DFT results

reaction Ru(EtCp)2(g) + 14 (CH3)2NNH2(g) → Ru(s) + 14 CH3NCH2(g) + 14 HCN(g) + 23 H2(g)
functional: ωB97M(2) with measured sublimation enthalpies
remark: the same calculation in ωB97M-V missed its lab check
change in enthalpy on reaction, ΔH, at 298 K: 19.67 eV